First-principles data

first transition state in the aqueous cleavage of the Si-B bond of SiH2(OH)-BH3⁻ (a cluster model of boron-doped silicon) by HF2⁻ with NH4⁺, 3 further explicit waters, etchant at 1 mol/L, its parts already together, direct path with no adduct; at this point: H transfer / ωB97M-V/SMD//B3LYP-D4 / Si-B WBO (bond to leaving group): 0.94 / IAO partial charge of the central Si: 1.00 e / IAO partial charge of the leaving boron atom: -0.60 e